First-principles data

compound & space group & system & functional & remark & result \\
\hline
GaN & - & sodium at the gallium position, charge -1, spin 1/2, about Cs symmetry, nucleus: Ga with 4 N at 1.94 to 1.95 Å, 3.43 Å from the atom with the most spin & HSE06 hybrid DFT & the isotropic part lacks core polarization & principal ⁶⁹Ga hyperfine value (smallest in size) -8.66 MHz; principal ⁶⁹Ga hyperfine value (middle in size) -9.95 MHz; principal ⁶⁹Ga hyperfine value (largest in size) -10.3 MHz \\
anatase cell of 8 TiO2 units with 3 Ga and 3 Ta occupying Ti positions & - & one SQS supercell relaxed to zero stress, P1 symmetry, parent anatase axes, a ≤ b, clamped single-domain response at 0 K & r2SCAN+rVV10 with PBEsol's Born charges and ε∞ & this method missed its lab check & permittivity between fields of ±1 MV/cm (along b) 38.1; polarization induced by 1 MV/cm (along b, in the stiffer sense) 3.11 μC/cm²; energy density stored at 1 MV/cm (along b, in the stiffer sense) 1.56 J/cm³; polarization induced by 1 MV/cm (along b, in the softer sense) 3.45 μC/cm²; energy density stored at 1 MV/cm (along b, in the softer sense) 1.74 J/cm³ \\
unsupported 8-cation-layer slab model of the (0001) surface of α-Al2O3 (corundum, R-3c) & - & indexed with a = 4.8 Å, b = 4.8 Å, c = 13.0 Å, O adatoms in a peroxo configuration, 1 per 20 Å² cell on each face & LDA on r2SCAN+rVV10 geometries & not checked against measurements & surface energy (mean of both faces, relative to the crystal and free O2 at 0 K) 2.48 J/m2; energy relative to the bulk α (corundum, R-3c) phase and free O2 at 0 K 377.2 meV per cation; energy change from the bare film (per O added as a peroxide, taking up O2, negative if favorable) 0.547 eV; magnitude of the difference between its faces' vacuum levels 0.00 eV \\
clean AlN(10-10) & - & reaction H2O(g) → OH* + H* (dissociative adsorption; OH goes to the Al atom and H to the N atom) at two top atoms that surface each other across a trough (bare Al and bare N), 1.23 nm² cell & r2SCAN+rVV10 & - & length of the new O-Al bond in the product 1.75 Å; length of the new H-N bond in the product 1.03 Å \\
cubic rocksalt (B1) AlN with 8.33% ytterbium substitution on the cation sublattice & - & unstressed, disorder represented by a single Al44Yb4N48 quasirandom cell & DFT-LDA & the same calculation in HSE06 missed its lab check; 4f levels left out & calculated band gap (counting any defect levels) 2.93 eV \\
low quartz (SiO2) & - & interstitial fluorine atom complexed with an interstitial hydrogen atom, charge 0, atom: Si with 3 O at 1.60 to 1.62 Å and 1 F at 1.62 Å, 1.6 Å from the defect & HSE06 ΔSCF on r2SCAN geometries & such values missed their lab check; the frozen core may make Si's shifts 10 to 20% too large & core-level Si 2p binding-energy shift (relative to the perfect crystal) 0.19 eV \\
amorphous In-Ga-O with In:Ga = 1:1 & - & In atom (bonded to 6 O at 2.05 to 2.54 Å), defect-free, melt-quenched sample 1 & LAK on r2SCAN geometries & such values missed their lab check, which had only other elements; a learned potential made the glass & quadrupole coupling C_Q of ¹¹⁵In 289 MHz \\
Al3Ti & I4/mmm, No. 139 & hydrogen trapped by the aluminum vacancy, lowest-energy V_Al site, H coordination: 2 Ti + 2 Al, incl. E_f(V_Al), μ_H from H2(g), μ_Al from pure Al & PBEsol on rescaled r2SCAN geometries & not checked against measurements & solution energy (without zero-point energy) 2.01 eV; solution energy (with zero-point energy from r2SCAN) 2.02 eV \\
N adatom on Rh(111) precovered with 7.9 NH per nm² & - & 1.01 nm² surface supercell & r2SCAN+rVV10//rev-vdW-DF2 & the same calculation in rev-vdW-DF2 missed its lab check on clean surfaces; the slab's lower magnetic state isn't used & formation energy (against NH3(g) and H2(g)) 1.58 eV; change in adsorption energy from the clean surface (positive if weaker) 1.23 eV \\
an adlayer of CH3C on Si-terminated PtSi(011) (axes b < a < c) & - & 1.58 nm² cell & optB88-vdW//rev-vdW-DF2 & not checked against measurements & mean formation energy per adsorbate (0.6 per nm², against CH4(g) and H2(g)) 2.39 eV \\
underdense amorphous InGaZnO4 of density 5.53 g/cm³ & - & Zn atom (bonded to 4 O; 3.77 Å from the defect) at an O vacancy (charge +2; the missing O was bonded to 3 In; nearest metals In at 2.3 Å, In at 2.4 Å, In at 3.0 Å, Ga at 3.5 Å and In at 3.6 Å) & HSE06 on r2SCAN geometries & such values missed their lab check; a learned potential made the glass; includes a lasting rearrangement of the glass; the sign means little, as η is near 1 & quadrupole coupling C_Q of ⁶⁷Zn -25.4 MHz \\
pyrite-type AuSb2 & - & r²SCAN geometry & HSE06 hybrid DFT & - & product ρλ of resistivity and mean free path (constant mean free path) 16.7 ×10⁻¹⁶ Ω m² \\
lone vanadium atom on a free-standing one-layer 1T-SnS2 membrane with one missing S atom in the top face & - & at the site where it settles coming from above & r2SCAN+rVV10 & this method missed its lab check & height above the sheet's mid-plane 1.78 Å \\
loss of one O atom from adsorbed CHCHO to the Ir(211) surface, leaving C2H2* and O* & - & - & RPBE//rev-vdW-DF2 & - & activation barrier from the adsorbed reactant 1.33 eV \\
(2×1)-reconstructed Si0.5Ge0.5(100) surface with every dimer atom capped by a single Cl, after adsorbing 1.6 × 10¹⁴ O atoms/cm² & - & removal of one surface atom as GeO(g), surface unit cell of 1.23 nm² & HSE06//r2SCAN+rVV10 & not checked against measurements; a rebuilt layer, which a real surface needn't reach; an upper bound; one random arrangement of the alloy & removal energy (at the easiest site found, with any ligands taken from the surface) 4.23 eV \\
Si-O bond-breaking reaction of water with the borosilicate glass model Si(OH)3-OB(OH)2 in aqueous solution & - & pure water, 3 explicit water molecules added, via the associative pathway & PBE0-D3(BJ)/SMD//B3LYP-D4 & this method missed its lab check; in ωB97M-V/SMD it lies below a neighboring minimum, so is no barrier from that side & Gibbs energy of the first transition state relative to the separated reactants (Si-O forms, 25 °C) 48.2 kJ/mol; Gibbs energy of the third transition state relative to the separated reactants (Si-O breaks and H transfer, 25 °C) 67.3 kJ/mol \\
SiH3 on O/Mo(110) at an O precoverage of 8.0 atoms/nm² & - & 1.12 nm² surface supercell & rev-vdW-DF2 & this method missed its lab check on clean surfaces; the layer rearranges into a higher form than its reference, and a lower one may exist; an adsorbed state may be short-lived & formation energy (against SiH4(g) and H2(g)) -1.30 eV; change in adsorption energy from the clean surface (positive if weaker) 0.81 eV \\
C at the coincidence-site interface formed by Ru(0001) and low (α) quartz SiO2(0001) with O termination & - & energetically preferred site, 0.82 nm² of interface per solute atom, 13:4 surface cells matched at 13.9°, mismatch strain of -0.9% and -0.9% taken up by SiO2 & r2SCAN meta-GGA & an idealized interface, with no sites tried inside the SiO2 & shortest C-O distance from the solute 1.32 Å; Bader charge of the C solute 0.25 e; Voronoi volume of the C solute 8.9 Å³ \\
HfF4 (100) & - & reaction Hf* + F* + SiI4(g) → HfI* + SiFI3(g) at a top Hf atom (originally bonded to 6 F), surface unit cell of 1.52 nm² & rev-vdW-DF2//r2SCAN+rVV10 & not checked against measurements & reaction energy of the ligand's uptake -0.08 eV \\
gaseous CoI(CO)2 & - & name: dicarbonyliodocobalt & binary-encounter-Bethe (BEB) theory on Hartree-Fock orbitals with an ωB97M-V threshold & not checked against measurements; its ionization threshold is unsure; Hartree-Fock's electronic state may differ from DFT's & electron-impact ionization rate coefficient (Maxwellian electrons, kT = 2 eV) 6.6e-16 m³/s; electron-impact ionization rate coefficient (Maxwellian electrons, kT = 3 eV) 4.3e-15 m³/s; electron-impact ionization rate coefficient (Maxwellian electrons, kT = 5 eV) 2.2e-14 m³/s; electron-impact ionization rate coefficient (Maxwellian electrons, kT = 10 eV) 9.9e-14 m³/s \\
[SeO4]²⁻ in aqueous solution & - & tetrahedral, S = 0 & ωB97M-V/SMD//B3LYP-D4 with no outer waters & - & Wiberg bond order from Se to oxo 0.96 \\
Al & Fm-3m, No. 225 & interstitial oxygen atom & RPBE & not checked against measurements & formation energy relative to that of O's most stable site 0.00 eV \\
bond scission in adsorbed AlH2(N(CH3)2) yielding the adsorbates AlH2 and N(CH3)2 on the W(110) facet & - & - & r2SCAN+rVV10//rev-vdW-DF2 & the same calculation in rev-vdW-DF2 missed its lab check & activation barrier from the adsorbed reactant 0.58 eV; energy of the transition state relative to the gas-phase reactant -3.39 eV \\
thermally driven ALD of Al3Ta on (110)-oriented, Al-terminated Al3Ta with the pulse sequence Ta(CH3)3Cl2 → AlH3(N(CH3)3) & - & doses: 10 Pa for 2 s then 100 Pa for 10 s, with 5 s purges & a mean-field microkinetic model on r2SCAN+rVV10//rev-vdW-DF2 (worse than guessing on published processes) & this model missed its lab check; growth from the precursor alone may be false; the model has no sink for the precursor's carbon, so any that stays limits growth; some by-products' volatility is assumed; saturation is unsure, as dense layers rebuild the surface; the cycles deposit an excess of the co-reactant's metal, off the film's composition; the co-reactant alone keeps depositing its own metal & net Al growth per cycle (300 °C) 10000 atoms/nm²; net Ta growth per cycle (300 °C) 2.4 atoms/nm² \\
B(OiPr)3 adsorbed on bare Cu(111) & - & non-dissociative adsorption, θ = 0.67 nm⁻² & r2SCAN+rVV10 & - & shortest bond from adsorbate H to surface Cu 2.29 Å; largest change in C-H bond length on adsorption 0.010 Å \\
t-phase ZrO2 (space group P42/nmc) with 6.25 cation% Si & - & on a (111) polar-phase template at +1% epitaxial strain, in its own energetically favored orientation, one Zr30Si2O64 quasirandom configuration & r2SCAN+rVV10 & this method missed its lab check; the polar phase is strongly distorted; the tetragonal cell is distorted, and is tetragonal only on average & energy relative to the polar Pca21 film -35.8 meV per formula unit \\
stack of MoS2, WS2 and WS2 (bottom to top) in AbA BcB AbA stacking & - & stacking listed bottom to top, anions in uppercase, layers strained to a common in-plane lattice constant & DFT-LDA & not checked against measurements & lattice constant 3.127 Å; electrostatic potential step (vacuum above minus below) 39.6 mV; out-of-plane 2D polarization (positive upward) 0.351 pC/m \\
a-In–Ga–Zn–O with cation ratio In:Ga:Zn = 1:3:6 & - & Zn atom (neighbours O at 1.88, 1.93, 2.01 and 2.03 Å; nearest metal Zn at 3.03 Å; 2.42 Å from the defect) at interstitial H (charge +1; as a hydroxyl; nearest metals Ga at 2.4 Å, Zn at 2.4 Å, Zn at 2.6 Å, Ga at 3.2 Å and Zn at 3.4 Å) & LAK ΔSCF on r2SCAN geometries & not checked against measurements; a learned potential made the glass; without the cell's charged background, about 0.2 eV higher per unit of positive charge & core-level Zn 2p binding-energy shift (relative to its element's mean in the defect-free film) 0.14 eV \\
amorphous In-Ga-Zn oxide (In:Ga:Zn = 2:2:1) & - & In atom (with a share of the trapped electrons; neighbours O at 2.15, 2.21, 2.23, 2.24 and 2.30 Å; nearest metal In at 2.90 Å; 4.12 Å from the defect) at interstitial H (charge -1; as a hydroxyl; nearest metals In at 2.6 Å, In at 2.6 Å, In at 2.7 Å, Ga at 2.8 Å and In at 2.8 Å) & r2SCAN meta-GGA & such values missed their lab check, which had only other elements; a learned potential made the glass; it may ionize in a larger cell; metals trap two of the electrons, and in HSE06 such forms are almost never as stable as charge +1 & quadrupole coupling C_Q of ¹¹⁵In 117 MHz; field-gradient asymmetry η 0.67 \\
the gas-phase dissociation BFI → BI + F & - & - & PBE0-D3(BJ)//ωB97X-D3(BJ) & not checked against measurements & bond dissociation energy at 0 K 5.81 eV \\
gaseous GeCp2 & - & name: bis(cyclopentadienyl)germanium & ωB97X-D3(BJ) & - & Hirshfeld charge on the Ge atom 0.31 e; Hirshfeld charge on each cyclopentadienyl ligand -0.15 e \\
the reaction CH3CHCH3* → CH3CCH3* + H* on Co/Si-terminated CoSi(100) & - & - & harmonic transition-state theory on rev-vdW-DF2 & this method missed its lab check on barriers & log10 of the forward rate constant in s⁻¹ (200 °C) 8.8; log10 of the forward rate constant in s⁻¹ (300 °C) 9.5; log10 of the forward rate constant in s⁻¹ (400 °C) 10.0; log10 of the backward rate constant in s⁻¹ (300 °C, per site at unit coverages) 11.5 \\